A (110) film of MgAg2La (about 10 Å thick (on the ordered crystal's own axes), with Y for the outermost La) was studied in DFT-r2SCAN, where its electron work function equals 3.2 eV.
A (110) slab of B2 ZnCu (6.2 Å film) was studied in PBE+D3 (remark: doubtful: it includes the strain energy of another functional's geometry), where its specific surface energy equals 1.8 J m⁻².
Within DFT-r2SCAN, W₂Ta₂CN (P2/m, #10) is found to have a DOS within ~0.4 eV of EF of 0.428 states/eV per atom.
Within DFT-r2SCAN, a (110) slab of zinc-blende gallium phosphide (F4̄3m, #216) (7.7 Å film) is found to have an electron affinity (EA) of 4.1 eV. Experimentally, it has an electron affinity of 3.45 eV (single crystal, (110) face, cleaved surface, approximate preliminary value, photoemission).